r²SCAN gives Y2Co2Zn in Immm a largest atomic moment of 1.43 μB, a magnetisation of 0.26 T, a size of the spin polarisation at Fermi level of 16 % and a lead of parallel spins over the best other order of 24 meV per magnetic atom.